Computed values

DFT-PBEsol predicts that a neutral O monovacancy (VO) in CdO6TeTi [No. 149] (27-atom supercell, elemental reference states) has a defect formation enthalpy ΔHf of 2.43 eV.

r²SCAN+rVV10 predicts that a neutral S monovacancy (VS) (next to 1 Mo and 2 W) in Mo3S2Se6W [No. 6] (24-atom supercell, elemental reference states) has a defect formation enthalpy ΔHf of 3.85 eV.

r²SCAN+rVV10 predicts that a neutral Se-on-W antisite (next to 2 S and 4 Se) in W2Mo3S4Se6 [Cm] (30-atom cell, from the pure elements) (remark: doubtful: it includes the strain energy of another functional's geometry) has a defect formation enthalpy ΔHf of 5.31 eV.

PET-OMat-S (machine-learned potential) gives a neutral C monovacancy (VC) in CSi4 [No. 5] (40-atom supercell, Si-rich conditions) a defect formation enthalpy ΔHf of 2.36 eV.

LAK predicts that a neutral Sn antisite on the Se site (SnSe) (next to 6 Pb) in Pb3Se2SnTe2 [No. 160] (32-atom supercell, elemental reference states) (remark: doubtful: it includes the strain energy of another functional's geometry) has a defect formation enthalpy ΔHf of 3.09 eV.

hybrid DFT (HSE06) gives a neutral Rh antisite on the Hf site (RhHf) in Hf2Rh3Y [No. 123] (24-atom supercell, elemental reference states) (remark: doubtful: it includes the strain energy of another functional's geometry) a defect formation enthalpy ΔHf of 1.70 eV.

optB88-vdW gives a neutral O interstitial (O_i) in BaGaPd [No. 194] (24-atom supercell, elemental reference states) (remark: doubtful: it includes the strain energy of another functional's geometry) a defect formation enthalpy ΔHf of -4.27 eV.

rSCAN predicts that a neutral O monovacancy (VO) (next to 2 H) in kieserite-type H2NiO5Se (36-atom supercell, elemental reference states) (remark: doubtful: it includes the strain energy of another functional's geometry) has a defect formation enthalpy ΔHf of 4.27 eV.

DFT-PBEsol gives a neutral O interstitial in Ti2SbS [R3m] (52-atom cell, from the pure elements) a defect formation enthalpy ΔHf of -1.70 eV.

hybrid DFT (HSE06) gives a neutral Al vacancy in La3AlO [Pm-3m] (40-atom cell, from the pure elements) (remark: doubtful: it includes the strain energy of another functional's geometry) a defect formation enthalpy ΔHf of 3.03 eV.

rev-vdW-DF2 gives a neutral Y monovacancy (VY) (site 1 of 2) in LaTe4Y3 [No. 65] (48-atom supercell, elemental reference states) (remark: doubtful: it includes the strain energy of another functional's geometry) a defect formation enthalpy ΔHf of 0.49 eV.

r²SCAN+rVV10 predicts that a neutral Ge-on-Pd antisite (next to 4 Ge, 4 Ni, 4 Pd and 1 Si) in Pd2Ni2GeSi [P4mm] (24-atom cell, from the pure elements) has a defect formation enthalpy ΔHf of 3.00 eV.